Crystal	Space group	Case	Theory	Result
Li3CuCl4	#160	(11-20) surface, 3.8 Å slab	DFT (r2SCAN)	ionization energy 6.06 eV
Mn2FeSn3	#65	Cd substitutional on Sn (site 1 of 2), sublattice concentration 1/18	MACE-MPA-0 (machine-learned potential)	substitution energy 0.98 eV